Calculated properties

rhombohedral Ga5InBAs7 (space group R3m)
functional: PBEsol
volume: 22.2 Å³/atom

rhombohedral GaMo3Nb3Ge (space group R3)
functional: r2SCAN
volume: 16.0 Å³/atom

monoclinic Ni8PtFeMn2 (space group Cm), biaxial ε∥ = +1.6%, (100) plane
functional: PBEsol
volume: 11.5 Å³/atom

CsMgF3 (space group Pm-3m), started as Pm-3m
functional: r2SCAN
volume: 14.8 Å³/atom